DFT results

* trigonal Ga3AlP2As2 (P3m1, No. 156), neutral Ga-site vacancy (site 3 of 3), 32-site supercell, all Δμ = 0 relative to the elemental phases: SevenNet-l3i5+D3(BJ) (machine-learned potential) formation energy 2.87 eV
* orthorhombic Li2CuO2(010) (Immm, No. 71), 3.6 Å slab: LDA largest spin moment on one atom 0.533 μB, density of states within about 0.2 eV of the Fermi level 0.134 states/eV per atom, spin polarisation near the Fermi level -6.88 %
* t-ZrO2, N substituting for O, sublattice concentration 1/16: SevenNet-0 (machine-learned potential) (remark: doubtful: the cells may differ in a second way, such as a distortion that only some of them made, so their differences needn't come from the stated change) substitution energy 5.02 eV
* trigonal Cd5HgTe6 (P3m1, No. 156), neutral Te-site vacancy (site 5 of 6), 36-atom supercell: PBE0@PBE theoretical widest gap near the Fermi level 1.569 eV, theoretical gap between filled and empty levels 1.569 eV